{"formula": "hydroxylated m-HfO2(-111) (2.3 terminal OH and 2.3 μ-OH per nm²)", "case": "band of the antisymmetric Ru-C stretch of CH bonded to two C and Ru (one mode per cell) at the reacting site after the step O-H* + RuCp2 → O-Ru(C5H5)* + CpH, lateral cell size 1.3 nm²", "xc": "rev-vdW-DF2", "remark": "the product may have lower forms", "avg. bond length (stretching bonds) [Å]": 2.152}
{"formula": "V_O with added N near the a-HfO2/a-InGa3Zn2O8 interface", "case": "z = 1.0 Å into amorphous HfO2, with z = 0 at interface 1", "xc": "r²SCAN", "remark": "one site in one model; the defect moves or rebonds away from this site; includes a wider rearrangement of the stack; the same calculation in HSE06 missed its lab check", "(+5/+4) charge transition level above the a-InGa3Zn2O8 VBM [eV]": 1.26, "(+4/-1) charge transition level above the a-InGa3Zn2O8 VBM [eV]": 1.55}
{"formula": "amorphous multicomponent oxide with In, Ga and Zn cations in a mole ratio of 1:3:6", "case": "Zn atom (bonded to 4 O at 1.86 to 2.21 Å), quenched sample no. 7, free of defects", "xc": "r2SCAN with semicore states", "remark": "such values missed their lab check; a learned potential made the glass", "⁶⁷Zn C_Q [MHz]": 33.8}
{"formula": "wurtzite AlN co-doped with Zn (8.33% of cation sites) and Zr (8.33% of cation sites)", "case": "(0001) epitaxial film, 0% biaxial strain, alloy modeled by one Al40Zn4Zr4N48 SQS, polarization reversal of 48 formula units along the lowest path found without constraints", "xc": "HSE06 on r2SCAN+rVV10 geometries", "remark": "not checked against measurements", "activation barrier for ferroelectric switching [meV per formula unit]": 84.2}
{"formula": "bare monoclinic ZrO2(-111)", "case": "surface O atom (bonded to 2 Zr, and to Si of the adsorbate; 0.1 Å above the adsorbate-free surface's top heavy atom) beside reacted SiBr4 (split into Br3Si (on O and Zr) and Br (on Zr)), coverage 0.75 per nm²", "xc": "PBEsol ΔSCF on r2SCAN+rVV10 geometries", "remark": "its lab check passed, but had no case like this; other products may be lower", "binding energy E_b of the oxygen 1s level with respect to the vacuum level of the surface without adsorbates (calibrated to one measured line) [eV]": 536.73, "ΔBE(O 1s) vs. the substrate peak [eV]": 1.40}
{"formula": "Ru(acac)2(CO)2* → Ru(acac)(CO)2* + acac* on Ru(10-15)/H (8.9 H per nm²)", "case": "1.69 nm² cell, acac: acetylacetonate", "xc": "harmonic transition-state theory on r2SCAN+rVV10//rev-vdW-DF2", "remark": "the same calculation in rev-vdW-DF2 missed its lab check on clean surfaces' barriers; the barrier may be too high, as the path starts above the reactants' lowest state; any barrier to entering the layer is left out; DFT didn't follow the whole path; may be too fast, as any rise to the separated fragments isn't counted", "log10 of the reactive sticking probability at 300 °C, assuming no blocking by the layer": 0.0}
{"formula": "wurtzite AlN co-doped with Ca (16.7% of cation sites) and Zr (16.7% of cation sites)", "case": "0% biaxially strained (0001) film, disorder represented by a single Al32Ca8Zr8N48 SQS, concerted polarization flip through the flat-layered hexagonal structure", "xc": "r2SCAN+rVV10", "average relative displacement of anions and cations on polarization reversal [Å]": 1.116, "path-averaged dynamical charge of the anion [e]": -3.02}
{"formula": "bulk InSb (F-43m) in which 6.25% of the antimony sites are occupied by selenium (impurity density 9.0×10²⁰ cm⁻³)", "case": "non-SOC calculation, ordered array of charge-neutral dopants, undoped r2SCAN+rVV10 cell parameters", "xc": "r²SCAN", "remark": "the same calculation in HSE06 missed its lab check; the sampled k-points may miss some valleys", "absorption-edge upshift ΔE (undoped host + jellium, same electron concentration n) [eV]": 1.145, "optical effective mass m*_opt of the dopant-free host with as many extra electrons and a uniform neutralizing background [m0]": 0.204, "bare plasma frequency ω_p of the dopant-free host with equally many electrons in jellium [eV]": 2.47}
{"formula": "Mg at an Ru site in a-Ru50Ti50", "case": "site-averaged", "xc": "r²SCAN", "remark": "this method missed its lab check; a learned potential made the glass; only 2 sites gave a value; sites were chosen for an easy hop of the host's atom", "ΔQ relative to Ru self-diffusion (ΔE_m − E_b, vacancy mechanism, E_b > 0 for attraction) [eV]": -0.08}
{"formula": "amorphous multicomponent oxide with In, Ga and Zn cations in a mole ratio of 5:1:3", "case": "O atom (bonded to 2 In and 2 Zn; 3.34 Å from the defect) at an O vacancy holding one H (charge -1; as H on metal; the missing O was bonded to 2 In and 2 Zn; nearest metals In at 1.7 Å, In at 2.0 Å, Zn at 2.3 Å, Zn at 2.9 Å and Ga at 3.6 Å)", "xc": "r²SCAN", "remark": "such values missed their lab check; a learned potential made the glass; it may ionize in a larger cell; metals trap two of the electrons, and in HSE06 such forms are almost never as stable as charge +1", "electric quadrupole coupling constant C_Q of the O-17 nucleus [MHz]": 2.73, "asymmetry parameter η of the electric field gradient tensor": 0.21}
{"formula": "amorphous multicomponent oxide with In, Ga and Zn cations in a mole ratio of 3:1:1", "case": "In atom (bonded to 6 O; 3.55 Å from the defect) at interstitial H (charge -1; as H on metal; nearest metals Zn at 1.6 Å, In at 2.0 Å, In at 2.7 Å, Ga at 3.1 Å and In at 3.4 Å)", "xc": "r²SCAN", "remark": "not checked against measurements; a learned potential made the glass; usually not the lowest form at this charge; without the cell's charged background, about 0.2 eV higher per unit of positive charge; with the core hole its sign may differ", "initial-state ΔBE(In 1s) vs. the In mean in the defect-free film [eV]": -0.48, "initial-state chemical shift of the In 1s XPS binding energy from the same atom's defect-free value [eV]": -0.13}
{"formula": "Si2Cl6(ads) → SiCl2SiCl3(ads) + Cl(ads) on Si-terminated IrSi(011), axes b < a < c, at an P precoverage of 10.2 nm⁻²", "case": "simulation cell of 1.57 nm² in the surface plane", "xc": "harmonic transition-state theory on r2SCAN+rVV10//rev-vdW-DF2", "remark": "the same calculation in rev-vdW-DF2 missed its lab check on clean surfaces' barriers; the surface itself rearranges; the layer rearranges into a higher form than its reference, and a lower one may exist; an adsorbed state may be short-lived; the saddle has no imaginary mode on a rigid slab; DFT didn't follow the whole path", "log10 of the backward rate constant in site⁻¹ s⁻¹ at 300 °C and unit coverages": 8.7}
{"formula": "gaseous SiCl3(OSiH3)", "case": "name: trichloro(siloxy)silane", "xc": "binary-encounter-Bethe (BEB) theory on G0W0 levels//ωB97X-D3(BJ)", "remark": "not checked against measurements", "Maxwell-averaged electron ionisation rate coefficient ⟨σv⟩ at T_e = 2 eV [m³/s]": 2.2e-16, "Maxwell-averaged electron ionisation rate coefficient ⟨σv⟩ at T_e = 3 eV [m³/s]": 2.5e-15, "Maxwell-averaged electron ionisation rate coefficient ⟨σv⟩ at T_e = 5 eV [m³/s]": 2e-14, "Maxwell-averaged electron ionisation rate coefficient ⟨σv⟩ at T_e = 10 eV [m³/s]": 1.2e-13}
{"formula": "OH-terminated amorphous SiO2 (4.1 OH nm⁻²)", "case": "reaction O-H* + O-SiMe(OMe)2* → (O)2SiMe(OMe)* + MeOH (later ligand exchange; following O-H* + SiMe(OMe)3 → O-SiMe(OMe)2* + MeOH; the grafted Si is bonded to one O of the surface), periodic cell with a 1.45 nm² cross section", "xc": "HSE06-D3(BJ)//r2SCAN+rVV10 with a CCSD(T) cluster correction", "remark": "not checked against measurements; one patch of a glass that a learned potential made", "reaction energy ΔE with the products at infinite separation [eV]": 0.67, "reaction energy to the adsorbed products, before desorption [eV]": 0.34, "E_des of the gas-phase product [eV]": 0.32}
{"formula": "In-Ga-O in the amorphous phase (In:Ga at. ratio 1:1)", "case": "Ga atom (with a share of the trapped electrons; neighbours O at 1.90, 1.92 and 1.92 Å; nearest metal Ga at 3.08 Å; 1.56 Å from the defect) at an O vacancy with one H 2.6 Å away (charge -1; as H on metal; the missing O was bonded to 2 In and 1 Ga; the metals nearest to the vacant site are Ga at 1.6 Å, In at 1.9 Å, In at 2.0 Å, Ga at 3.6 Å and In at 3.7 Å)", "xc": "r²SCAN", "remark": "such values missed their lab check; a learned potential made the glass; metals trap two of the electrons, and in HSE06 such forms are almost never as stable as charge +1", "C_Q(⁷¹Ga) [MHz]": -13.2, "asymmetry parameter η of the electric field gradient tensor": 0.73}
{"formula": "the gas-phase protolysis Pt(CH2CHCH2)2 + HBr → Pt(CH2CHCH2)Br + CH3CHCH2", "xc": "transition-state theory with Eckart tunneling on r2SCAN-D4//ωB97X-D3(BJ)", "remark": "the same calculation in ωB97M-V missed its lab check on rates", "log10 rate constant (cm3 molecule-1 s-1, 100 °C, high-P limit)": -18.5, "log10 rate constant (cm3 molecule-1 s-1, 200 °C, high-P limit)": -17.3, "log10 rate constant (cm3 molecule-1 s-1, 300 °C, high-P limit)": -16.6, "log10 rate constant (cm3 molecule-1 s-1, 400 °C, high-P limit)": -16.0}
{"formula": "amorphous multicomponent oxide with In, Ga and Zn cations in a mole ratio of 3:1:2", "case": "H on metal at an O vacancy holding two H (charge 0)", "xc": "LAK on r2SCAN geometries", "remark": "such values missed their lab check, which had only other elements; a learned potential made the glass; some sites include a lasting rearrangement of the glass", "magnitude of the ²H NQCC C_Q, 16-site average [MHz]": 0.060, "lowest absolute value of C_Q(²H) across 16 sites [MHz]": 0.026, "maximum magnitude of the ²H quadrupolar coupling constant C_Q over 16 sites [MHz]": 0.091, "SD (1σ) of abs(C_Q) for ²H over 16 sites [MHz]": 0.016, "average absolute quadrupolar coupling constant C_Q of H-2, 6 sites bonded to 2 In [MHz]": 0.057, "average absolute quadrupolar coupling constant C_Q of H-2, 3 sites bonded to 1 In and 1 Zn [MHz]": 0.070}
{"formula": "wurtzite ZnO", "sg": "P63mc", "case": "Na on Zn's site next to Na on Zn's site, charge -1, spin 1/2, about Cs symmetry, nucleus: Zn with 4 O at 1.93 to 2.00 Å, 4.59 Å from the atom with the most spin, mean of 2 alike", "xc": "HSE", "remark": "the isotropic part lacks core polarization", "⁶⁷Zn A-tensor principal value closest to zero [MHz]": -0.92, "intermediate-magnitude principal value of the ⁶⁷Zn hyperfine tensor [MHz]": -1.35, "⁶⁷Zn principal hyperfine coupling constant (largest in magnitude) [MHz]": -1.48}
{"formula": "interstitial H in amorphous In-Ga-Zn oxide (In:Ga:Zn = 2:2:1)", "case": "168-atom sample no. 5", "xc": "HSE06 + transition-state theory with r2SCAN prefactors", "remark": "a learned potential made the glass; the activation energy is too high, to judge by measurements", "log10 of the diffusion pre-exponential factor D_0 in cm²/s, charge state +1, 100 to 400 °C": -0.7}
{"formula": "gas-phase dissociation BMe2(SiMe3)⁻ → BMe2⁻ + SiMe3", "xc": "ωB97M-V//ωB97X-D3(BJ)", "remark": "not checked against measurements; more diffuse functions might bind the anion more; the ion is at best metastable", "0 K dissociation energy [eV]": 3.54}
{"formula": "the aqueous oxidation of the Si-Si bond of SiH(OSiH3)2-SiH3 (a cluster model of silicon's native oxide) by H2O2 with F⁻", "case": "3 further explicit waters, etchant at 1 mol/L, its parts already together, multistep oxidation", "xc": "r2SCAN-D4/SMD//B3LYP-D4", "remark": "this method missed its lab check", "Gibbs free energy of the reactant complex relative to the separated reactants at 25 °C [kJ/mol]": 31.0, "Gibbs energy of activation for TS1 measured from the separated reactants (Si-O formation and H transfer, 25 °C) [kJ/mol]": 40.3, "free energy ΔG of the reaction intermediate referenced to infinitely separated reactants (adduct, 25 °C) [kJ/mol]": 30.6, "ΔG‡ of TS2 measured from the separated reactants at 25 °C (Si–O formation with Si–Si and O–O scission) [kJ/mol]": 31.7, "G_rel of the product complex (25 °C, reference: infinitely separated reactants) [kJ/mol]": -503.0}
{"formula": "interstitial Si near the interface of SiO2 on Si(001) (model 3)", "case": "on the amorphous SiO2 side of interface 1 at 2.3 Å, 2 O + 2 Si neighbours in the +2 state and 3 Si in the -2 state", "xc": "HSE", "remark": "one site in one model; one charge is only metastable; its depth differs with its charge; this method missed its lab check; includes rebonding", "vertical transition level relative to the Si valence band maximum, q = -2 → -1 [eV]": 0.90, "energy gained by relaxing the defect in charge state -1 from the geometry of charge state -2 [eV]": 1.37, "ΔQ between the relaxed geometries of charge states -1 and -2 [amu^½ Å]": 10.3}
{"formula": "In-Zn-O in the amorphous phase (In:Zn at. ratio 1:5)", "case": "O atom (neighbours Zn at 1.94 Å (which has 4 O), Zn at 2.04 Å (4 O), Zn at 2.05 Å (5 O), In at 2.06 Å (5 O)), quenched sample no. 4, free of defects", "xc": "r2SCAN ΔSCF", "remark": "not checked against measurements; a learned potential made the glass", "O 1s XPS binding energy shift vs. the mean over O atoms in the defect-free film [eV]": 0.06}
{"formula": "BAs (F-43m) at 6.25% Mg occupancy of the B site (2.3×10²¹ Mg atoms per cm³)", "case": "neutral dopants arranged periodically, fixed undoped r2SCAN cell, without spin-orbit interaction", "xc": "LAK on r2SCAN geometries", "remark": "the same calculation in HSE06 missed its lab check", "computed bandgap shift upon doping, measured between the host-like band edges [eV]": -0.283}